Simulation summary

r2SCAN+rVV10 gives Si2H6Te (Pnn2) a density of 2.15 g/cm³, an energy above competing phases of 10 meV/atom and a cohesive energy of 2.91 eV/atom.